Computed values

Task: estimate the DFT (r2SCAN) result for laurionite (Pb(OH)Cl).
Answer: principal EFG component Vzz at the H site 4.34 ×10²¹ V/m², quadrupole asymmetry parameter for hydrogen 0.01, magnitude of e²qQ/h at the H site 0.300 MHz, max. NQR freq. (H) 0.225 MHz, principal EFG component Vzz at the Cl site 2.31 ×10²¹ V/m² and quadrupole asymmetry parameter for chlorine 0.45

Task: estimate the hybrid DFT (HSE06) result for Na2CdPdCl6 (P1, triclinic).
Answer: theoretical VBM–CBM gap 2.67 eV

Q: What does DFT (r2SCAN) give for Sc3C (R-3m)?
A: The E_form is -0.36 eV/atom.

Q: What does hybrid DFT (HSE06) give for ThRhP (P6_3/mmc, hexagonal)?
A: The theoretical band gap with SOC is 0.00 eV.